DFT results

splitting of RhH(CO)4* into RhH(CO)3* and CO* on the (111) face of rhodium with preadsorbed oxygen at 7.9 × 10¹⁴ cm⁻², supercell area of 1.01 nm² / RPBE//rev-vdW-DF2 (remark: the layer rearranges into a higher form than its reference, and a lower one may exist; the search may have missed a lower arrangement of the layer; no saddle, and the path may rise further) / peak energy of the proposed reaction pathway with respect to the gaseous reactant: 0.52 eV
reaction Ni(acac)2* → Ni(acac)* + acac* on Ni/Si-terminated NiSi(111) precovered with 3.9 I per nm², 1.54 nm² cell, acac: acetylacetonate / RPBE//rev-vdW-DF2 (remark: no saddle, and the path may rise further; DFT didn't follow the whole path) / peak energy of the proposed reaction pathway with respect to the gaseous reactant: 1.82 eV
decomposition of surface-bound IrCl(CO)3 to surface-bound Ir(CO)3 and Cl on Ir(111) with 21.3 coadsorbed B atoms per nm², supercell area of 1.03 nm² / optB88-vdW//rev-vdW-DF2 (remark: the same calculation in rev-vdW-DF2 missed its lab check on clean surfaces' barriers; the surface itself rearranges; the layer rearranges into a higher form than its reference, and a lower one may exist; the search may have missed a lower arrangement of the layer; no saddle, as the path falls straight to the products) / peak energy of the proposed reaction pathway with respect to the gaseous reactant: -2.17 eV
the reaction Al(C2H5)3* → Al(C2H5)2* + C2H5* on Al/Rh-terminated RhAl(110) precovered with 3.0 CH2CHCH2 per nm², 1.01 nm² cell / rev-vdW-DF2 (remark: this method missed its lab check on clean surfaces' barriers; the barrier may be too high, as the path starts above the reactants' lowest state; no saddle was found on the path) / peak energy of the proposed reaction pathway with respect to the gaseous reactant: -0.64 eV / ΔE_max of the proposed path (covered − clean surface, gas-phase reference): 0.86 eV
elementary step I2* → 2 I* on NiAl(110) with mixed Al/Ni termination / rev-vdW-DF2 (remark: this method missed its lab check; no saddle, as the path falls straight to the products; a reactant or product has no intact minimum) / peak energy of the proposed reaction pathway with respect to the gaseous reactant: -1.35 eV
surface reaction SiH3CH3* → SiH2CH3* + H* on silicon-terminated TaSi2(10-12) precovered with 7.9 CH3O/nm², supercell area of 1.53 nm² / r²SCAN+rVV10//rev-vdW-DF2 (remark: the same calculation in rev-vdW-DF2 missed its lab check on clean surfaces' barriers; the layer has a lower arrangement that the search missed; the surface itself rearranges; counts from the reactant's rearranged layer; the top may be too high, as its layer is in a higher form than the reactant's; the search may have missed a lower arrangement of the layer; may include a further rebuilding of the surface; the barrier may be far too high, as the top wasn't joined to the reactant; any barrier to entering the layer is left out; no saddle, as the path falls straight to the products) / peak energy of the proposed reaction pathway with respect to the gaseous reactant: -0.19 eV
reaction Zr(N(CH3)2)3(Cp)* → Zr(CH3NCH2)(N(CH3)2)2(Cp)* + H* on Si-terminated ZrSi2(021) (axes c < a < b) / RPBE//rev-vdW-DF2 (remark: no saddle was found on the path) / peak energy of the proposed reaction pathway with respect to the gaseous reactant: 1.62 eV
reaction AlH3(N(CH3)3)* → AlH3* + N(CH3)3* on Al-terminated γ-TiAl(110) precovered with 3.7 N(CH3)2 per nm², supercell area of 1.37 nm² / r²SCAN+rVV10//rev-vdW-DF2 (remark: the same calculation in rev-vdW-DF2 missed its lab check on clean surfaces' barriers; the barrier may be far too high, as the path may not begin at the reactant's lowest pose; the layer rearranges into a higher form than its reference, and a lower one may exist; the barrier may be far too high, as the top wasn't joined to the reactant; no saddle, as the path falls straight to the products; the slab's lower magnetic state isn't used) / peak energy of the proposed reaction pathway with respect to the gaseous reactant: -0.94 eV
reaction AlH3(N(CH3)3)* → AlH3* + N(CH3)3* on Al/Sc-terminated Al3Sc(111) precovered with 5.2 I per nm², supercell area of 1.16 nm² / RPBE//rev-vdW-DF2 (remark: no saddle was found on the path) / peak energy of the proposed reaction pathway with respect to the gaseous reactant: 0.82 eV / ΔE_max of the proposed path (covered − clean surface, gas-phase reference): 0.99 eV